DFT results

An O atom (bonded to 3 In; 3.88 Å from the defect) at an O vacancy holding two H (charge 0; as two H on metals; the missing O was bonded to 2 In and 1 Ga; nearest metals Ga at 1.9 Å, In at 2.3 Å, In at 2.3 Å, In at 3.5 Å and Zn at 4.0 Å) in low-density amorphous InGaZnO4 (4.75 g/cm³) was studied in LAK on r²SCAN geometries (remark: such values missed their lab check; a learned potential made the glass), where its ¹⁷O NMR quadrupolar coupling parameter C_Q equals 3.87 MHz.